{"formula": "sodium indium tin telluride Na₁₆In₄SnTe₁₂", "sg": "I23, No. 197", "xc": "r²SCAN with the gap of HSE06, with independent particles", "film's extinction coefficient k at 248 nm": 1.79, "film's refractive index n at 248 nm": 2.51}
{"formula": "yttrium zirconium nitride YZr₂N₃", "sg": "I4/mmm, No. 139", "xc": "DFT-r2SCAN", "density [g/cm³]": 6.75, "energy above competing phases [meV/atom]": 48, "cohesive energy [eV/atom]": 6.90, "states at Fermi level [per eV per atom]": 0.25}